First-principles data

HCl adspecies on the Al termination of Ni<sub>2</sub>Al<sub>3</sub>(10-11) by r2SCAN+rVV10//rev-vdW-DF2 (remark: the same calculation in rev-vdW-DF2 missed its lab check on binding energies; some starts fell apart, so it may be short-lived) -> adsorption free energy in the harmonic approximation at 200 °C and 10 Pa 0.65 eV, adsorption free energy in the harmonic approximation at 300 °C and 10 Pa 0.84 eV, adsorption free energy in the harmonic approximation at 400 °C and 10 Pa 1.03 eV
Al(CH3)Cl2 adsorbed on Al/Ru-terminated RuAl(110) by optB88-vdW//rev-vdW-DF2 (remark: the same calculation in rev-vdW-DF2 missed its lab check on binding energies) -> adsorption free energy in the harmonic approximation at 200 °C and 10 Pa -0.79 eV, adsorption free energy in the harmonic approximation at 300 °C and 10 Pa -0.53 eV, adsorption free energy in the harmonic approximation at 400 °C and 10 Pa -0.26 eV